First-principles data

## Pb4Zr2Sb2O13 in Imm2, -1.2% uniaxial strain along [100]
DFT-r2SCAN results
strain energy: 1.436 meV/atom
applied uniaxial stress (σ > 0 for tension): -2.480 GPa

## Sn3Ge6Si in R3m, +1% biaxial strain in the (0001) plane
GFN1-xTB (tight binding) results
strain energy: 1.864 meV/atom
average of the two in-plane principal stresses (tension taken as positive): 1.110 GPa

## WMo3S8 (tungsten molybdenum sulfide) in Pmm2, +2% biaxial strain parallel to (010)
rev-vdW-DF2 results
strain energy: 11.88 meV/atom
average of the two in-plane principal stresses (tension taken as positive): 5.163 GPa

## MgZn2O3 (magnesium zinc oxide) in Cm, uniaxial strain ε = +2% along [010]
rigid-ion Morse (force field) results
strain energy: 1.299 meV/atom
applied uniaxial stress (σ > 0 for tension): 1.750 GPa